At the DFT (PBEsol) level, Zn2In2GaGe in P1 shows a density of states within about 0.2 eV of the Fermi level of 0.326 states/eV per atom.
According to DFT (r2SCAN), TiNbBi in P4/nmm, #129 has a density of states within about 0.2 eV of the Fermi level of 0.491 states/eV per atom.
According to CAM-B3LYP, Al5BNP3As2 in Pm, #6 ((100)-plane biaxial strain: +1%) has a computed band gap of 3.60 eV.
At the DFT (PBEsol) level, Lu3ScSb4 in Pm-3m, #221 (under uniaxial strain of -1.5% in the [111] direction) shows a volume of 26.3 Å³/atom.